Calculated properties

## a free-standing (010) film of 6 cation layers cut from monoclinic (P21/c) HfO2, with 1 HCl taken up on each face per 26 Å² cell
one-shot HSE06 on r2SCAN+rVV10 orbitals and geometries results
remark: not checked against measurements; sensitive to the arrangement of H; the k-mesh can miss a band edge
E_vac − E_CBM(bulk) averaged over both faces: 3.34 eV

## unsupported 8-cation-layer ZrO₂ (001) slab cleaved from the monoclinic P21/c phase, with 2 H2O taken up on each face per 27 Å² cell
HSE06 on r2SCAN+rVV10 geometries results
remark: not checked against measurements; sensitive to the arrangement of H; the k-mesh can miss a band edge
E_vac − E_CBM(bulk) averaged over both faces: 1.88 eV

## free-standing (211) slab of antipolar orthorhombic (Pbca) Hf₀.₅Zr₀.₅O₂ with 5 cation layers, indexed on a 10.0 × 5.2 × 5.1 Å cell, Hf and Zr in alternate planes, bare
r2SCAN+rVV10 results
remark: not checked against measurements; the k-mesh can miss a band edge
electron affinity (EA) from the bulk conduction band minimum, higher-vacuum-level face: 3.04 eV
EA (bulk band edge, lower-vacuum-level surface): 2.99 eV

## freestanding TiO₂ thin film with (110) surfaces and 4 cation layers derived from the orthorhombic α-PbO₂-type structure (Pbcn), indexed on a 4.5 × 5.5 × 4.9 Å cell, bare
r2SCAN+rVV10 results
remark: not checked against measurements; the k-mesh can miss a band edge
E_vac − E_CBM(bulk) averaged over both faces: 4.44 eV